DFT results

According to PET-OMat-S (machine-learned potential), Na6Ga2As3P (space group Cm) has a bulk modulus of 23 GPa.